At the DFT-PBEsol level, BaCaZnBiAs [Cmc2₁] (remark: doubtful: the cell and its end members may not have kept one structure) shows a formation energy referenced to the Cmc21 phases of BaCaZnBi₂ and BaCaZnAs₂ of 20.04 meV per atom.